First-principles data

Crystal & Space group & Method & Voigt–Reuss–Hill shear modulus [GPa] & Hill Young's modulus EH [GPa] & Elastic stiffness constant C11 [GPa] & Elastic stiffness constant C12 [GPa] & Elastic stiffness constant C13 [GPa] \\
\hline
HgMg5Se4Te2 & P3m1 & DFT (r2SCAN) & 15.19 & 40.97 & 66.60 & 36.78 & 31.33 \\